Relaxed structures from a DFT study of HBr adsorbed on bare GaSb(110)

They can include metastable forms and reference structures, such as a clean host or a free molecule. Learned potentials proposed many of the starting structures, and made any amorphous part.

A slab (BrGa30HSb30), relaxed in r2SCAN+rVV10 with the first 24 atoms held:
62
Lattice="12.9496 0 0 0 12.209 0 0 0 26" pbc="T T F"
Sb 2.157 4.775 5.002
Sb 6.475 4.777 5
Sb 10.793 4.775 5.002
Sb 2.159 10.876 5
Sb 6.475 10.875 5.001
Sb 10.791 10.876 5
Ga 0 3.484 5.759
Ga 4.317 3.487 5.758
Ga 8.633 3.487 5.758
Ga 0 9.585 5.756
Ga 4.316 9.586 5.758
Ga 8.633 9.586 5.758
Sb 0 1.48 7.437
Sb 4.318 1.482 7.436
Sb 8.632 1.482 7.436
Ga 2.156 6.043 7.356
Ga 6.475 6.041 7.355
Ga 10.794 6.043 7.356
Sb 0 7.59 7.443
Sb 4.316 7.584 7.438
Sb 8.634 7.584 7.438
Ga 2.16 12.147 7.351
Ga 6.475 12.145 7.352
Ga 10.789 12.147 7.351
Ga 0.004 3.009 9.602
Ga 4.305 3.034 9.589
Ga 8.628 3.038 9.596
Sb 2.146 4.572 9.582
Sb 6.465 4.583 9.593
Sb 10.801 4.561 9.581
Ga 0.003 9.141 9.596
Ga 4.298 9.142 9.583
Ga 8.648 9.154 9.573
Sb 2.153 10.695 9.599
Sb 6.471 10.669 9.56
Sb 10.8 10.694 9.593
Ga 6.436 0.063 11.67
Sb 4.29 7.531 11.699
Sb 8.636 7.535 11.676
Sb 0.012 7.57 11.73
Sb 0.015 1.486 11.785
Sb 8.643 1.514 11.777
Sb 4.295 1.579 11.774
Ga 10.812 6.017 11.812
Ga 2.201 12.171 11.829
Ga 10.792 12.163 11.823
Ga 2.137 5.967 11.857
Ga 6.467 5.991 11.875
Ga 8.854 9.449 13.402
Ga 4.065 9.455 13.428
Ga 0.012 9.56 13.417
Ga 0.038 3.509 13.471
Ga 8.612 3.532 13.47
Sb 6.468 10.56 13.746
Ga 4.338 3.205 13.874
Sb 2.198 4.768 14.208
Sb 6.454 4.791 14.216
Sb 10.804 4.791 14.177
Sb 2.102 10.929 14.235
Sb 10.833 10.898 14.211
H 6.486 11.601 15.087
Br 4.398 1.635 15.672

A slab (BrGa30HSb30), relaxed in r2SCAN+rVV10 with the first 24 atoms held:
62
Lattice="12.9496 0 0 0 12.209 0 0 0 26" pbc="T T F"
Sb 2.157 4.775 5.002
Sb 6.475 4.777 5
Sb 10.793 4.775 5.002
Sb 2.159 10.876 5
Sb 6.475 10.875 5.001
Sb 10.791 10.876 5
Ga 0 3.484 5.759
Ga 4.317 3.487 5.758
Ga 8.633 3.487 5.758
Ga 0 9.585 5.756
Ga 4.316 9.586 5.758
Ga 8.633 9.586 5.758
Sb 0 1.48 7.437
Sb 4.318 1.482 7.436
Sb 8.632 1.482 7.436
Ga 2.156 6.043 7.356
Ga 6.475 6.041 7.355
Ga 10.794 6.043 7.356
Sb 0 7.59 7.443
Sb 4.316 7.584 7.438
Sb 8.634 7.584 7.438
Ga 2.16 12.147 7.351
Ga 6.475 12.145 7.352
Ga 10.789 12.147 7.351
Ga 4.319 3.032 9.589
Ga 8.632 3.034 9.587
Ga 12.945 3.038 9.583
Sb 2.158 4.574 9.585
Sb 6.474 4.579 9.59
Sb 10.789 4.58 9.588
Ga 0.004 9.143 9.592
Ga 4.318 9.14 9.585
Ga 8.634 9.139 9.588
Sb 2.161 10.687 9.586
Sb 6.476 10.683 9.59
Sb 10.794 10.683 9.586
Sb 0.002 1.49 11.733
Sb 4.317 1.474 11.737
Sb 8.635 1.473 11.732
Sb 0.004 7.588 11.743
Sb 4.316 7.589 11.725
Sb 8.632 7.584 11.74
Ga 2.166 6.046 11.81
Ga 6.471 6.043 11.825
Ga 10.794 6.046 11.82
Ga 2.151 12.148 11.82
Ga 6.476 12.14 11.831
Ga 10.796 12.15 11.817
Ga 0.003 3.489 13.417
Ga 4.336 3.478 13.414
Ga 8.65 3.474 13.407
Ga 8.629 9.584 13.423
Ga 12.945 9.593 13.422
Ga 4.292 9.513 13.501
Sb 2.175 4.77 14.162
Sb 6.496 4.76 14.172
Sb 10.796 4.777 14.175
Sb 2.146 10.893 14.164
Sb 6.464 10.86 14.173
Sb 10.785 10.882 14.171
Br 4.161 7.753 15.938
H 4.98 8.728 16.586

A slab (BrGa30HSb30), relaxed in r2SCAN+rVV10 with the first 24 atoms held:
62
Lattice="12.9496 0 0 0 12.209 0 0 0 26" pbc="T T F"
Sb 2.157 4.775 5.002
Sb 6.475 4.777 5
Sb 10.793 4.775 5.002
Sb 2.159 10.876 5
Sb 6.475 10.875 5.001
Sb 10.791 10.876 5
Ga 0 3.484 5.759
Ga 4.317 3.487 5.758
Ga 8.633 3.487 5.758
Ga 0 9.585 5.756
Ga 4.316 9.586 5.758
Ga 8.633 9.586 5.758
Sb 0 1.48 7.437
Sb 4.318 1.482 7.436
Sb 8.632 1.482 7.436
Ga 2.156 6.043 7.356
Ga 6.475 6.041 7.355
Ga 10.794 6.043 7.356
Sb 0 7.59 7.443
Sb 4.316 7.584 7.438
Sb 8.634 7.584 7.438
Ga 2.16 12.147 7.351
Ga 6.475 12.145 7.352
Ga 10.789 12.147 7.351
Ga 0.002 3.036 9.596
Ga 4.325 3.033 9.589
Ga 8.626 3.01 9.602
Sb 2.164 4.583 9.594
Sb 6.483 4.572 9.581
Sb 10.78 4.56 9.58
Ga 4.332 9.142 9.584
Ga 8.628 9.137 9.591
Ga 12.932 9.158 9.578
Sb 2.161 10.671 9.559
Sb 6.479 10.692 9.598
Sb 10.778 10.694 9.594
Ga 2.196 0.062 11.671
Sb 4.339 7.532 11.701
Sb 12.943 7.531 11.676
Sb 8.619 7.571 11.729
Sb 8.615 1.489 11.785
Sb 12.938 1.512 11.777
Sb 4.337 1.578 11.775
Ga 10.766 6.015 11.812
Ga 6.431 12.171 11.826
Ga 10.786 12.163 11.823
Ga 2.164 5.989 11.877
Ga 6.493 5.969 11.856
Ga 12.717 9.445 13.401
Ga 4.566 9.458 13.429
Ga 8.615 9.561 13.416
Ga 0.02 3.529 13.471
Ga 8.592 3.511 13.473
Sb 2.158 10.552 13.739
Ga 4.295 3.205 13.875
Sb 2.177 4.788 14.218
Sb 6.432 4.772 14.207
Sb 10.778 4.79 14.177
Sb 6.527 10.933 14.236
Sb 10.743 10.898 14.211
H 2.134 11.598 15.075
Br 4.245 1.637 15.674
